Task: estimate the RPBE//rev-vdW-DF2 result for the reaction Ir(MeCp)(cod)* → Ir(cod)* + (MeCp)* on Ir(211) (cod: 1,5-cyclooctadiene) (remark: an adsorbate's ring lies on the surface, and has nearly left its metal).
Answer: barrier height from the adsorbed reactant to the transition state 0.30 eV